First-principles data

BaSrW2O8 (barium strontium tungsten oxide) [I-4m2] was studied in SevenNet-l3i5 (machine-learned potential), where its volume per atom equals 19.0 A^3/atom.
Nb6AlGaC2 (niobium aluminum gallium carbide) [Amm2] was studied in SOGGA (remark: doubtful: it includes the strain energy of another functional's geometry), where its alloy formation enthalpy from the Cmcm parent compounds Nb3GaC and Nb3AlC equals -0.099 meV/atom.
Within MS0, the (110) surface plane of Ca-Pt-Al compound CaPtAl4 [Cmcm] (d_slab = 4.0 Å) (remark: doubtful) is found to have a density of states within about 0.2 eV of the Fermi energy of 0.512 states/eV per atom.
The (101) surface of Hf2Ti4In2C [I4/mmm] (9.8 Å film) was studied in r2SCAN, where its density of states within about 0.2 eV of the Fermi energy equals 1.135 states/eV per atom.
Within PBEsol, a selenium dopant on a carbon site in Mg2C (magnesium carbide) [Fm-3m] (1-in-16 replacement) (remark: doubtful: the moment doesn't fit the electron count, so bands are partly filled on this k-mesh) is found to have a total spin magnetic moment of the cell of 0.815 Bohr magnetons and a highest spin moment of any atom of 0.005 Bohr magnetons.
GaAlSeS [P3m1] was studied in rev-vdW-DF2, where its volume per atom equals 23.4 A^3/atom.
Within PBEsol, a neutral selenium monovacancy in Pd3NiSe4 (palladium nickel selenide) [P4_2/m] (32 atoms per supercell, pure elements as reference) is found to have a defect formation enthalpy ΔH_f of 3.04 eV.
A neutral Ag vacancy in Nb3Mo3AgAl [R3] (32-atom cell) was studied in HSE06, where its density of states within about 0.4 eV of the Fermi energy equals 0.748 states/eV per atom.
A 2D sheet of CeH2P2O6 [P-3m1] (thickness 1 layer) was studied in HSE06+D3, where its theoretical minimum direct band gap equals 3.439 eV.
The (001) surface of CrAsSe [P213] (12.1 Å film) was studied in PBEsol, where its E_vac − E_CBM equals 4.61 eV.
A neutral O vacancy (next to 2 Ti) in Ba3Ti2MnO9 [P-3m1] (45-atom cell) was studied in PBEsol+U, where its total spin magnetic moment of the cell equals 11 Bohr magnetons and its highest spin moment of any atom equals 3.776 Bohr magnetons.
Cd substituting for Ga (site 2 of 3) in Ca2PtPd3Ga4 [C222] (1 in 12) was studied in r2SCAN, where its density of states within about 0.4 eV of the Fermi energy equals 0.421 states/eV per atom.